Ta-Au-Zn compound TaAu2Zn (P4/mmm) by DFT-r2SCAN => resistivity times mean free path along worst axis 11.0 ×10⁻¹⁶ Ω m²
Sr-La-Au compound Sr2LaAu6 (P6/mmm) by DFT-r2SCAN => interband ε2 (3 eV) 6.3, interband ε2 (5 eV) 5.3
Ba2AgGaS4 (P21/c) by r2SCAN+rVV10 => elastic constant (C46) 0.6 GPa
Pd2CuAg5 (Pbam) by DFT-r2SCAN => reflectance (450 nm) 49 %, reflectance (550 nm) 58 %, reflectance (633 nm) 66 %, reflectance (650 nm) 66 %